Simulation summary

Mn2FeGe (space group P4/mmm) / DFT (PBEsol) / ρ 8.508 g/cm3 / nearest-neighbor distance averaged over all atoms 2.533 Å / cell parameter a 3.625 Å / c-axis lattice parameter 3.540 Å / mean bond length between the Ge site and its 14 nearest neighbours 2.686 Å